[r2SCAN meta-GGA] monoclinic Ca3Ag2F8 [P2/m]: ε_s = 5.7
[r2SCAN with spin–orbit coupling] tetragonal Hf2ZrPt4Sb4 [I-42m], valence-band holes (remark: The undoped crystal's own electrons and holes change the coefficient by 10 μV/K or more up to 10¹⁸ per cm³ at 900 K, and the second set's often at heavier doping and lower temperature too. Those values hang on the gap, and on giving electrons and holes the same relaxation time. HSE06 gives these bands a gap of 1.33 eV): maximum S²σ/τ at 300 K = 13 ×10¹⁰ W/(m K² s), maximum S²σ/τ at 600 K = 33 ×10¹⁰ W/(m K² s), maximum S²σ/τ at 900 K = 46 ×10¹⁰ W/(m K² s)
[HSE06 with spin–orbit coupling] monoclinic YGa2BO6 [C2/c], valence-band holes: S at carrier concentration 1e+18 cm⁻³ and T = 900 K = 832 μV/K, S at carrier concentration 1e+19 cm⁻³ and T = 900 K = 634 μV/K, S at carrier concentration 1e+20 cm⁻³ and T = 900 K = 436 μV/K, S at carrier concentration 1e+21 cm⁻³ and T = 900 K = 242 μV/K
[r2SCAN+rVV10] monoclinic Al2SeS2 [C2/m]: ω_max = 551 1/cm, highest zone-center longitudinal optical phonon frequency = 551 1/cm, first moment of the normalized phonon density of states = 253 1/cm, Debye temperature from the first moment of the phonon density of states = 486 K, maximum phonon gap = 18 1/cm, zero-point energy = 47.1 meV per atom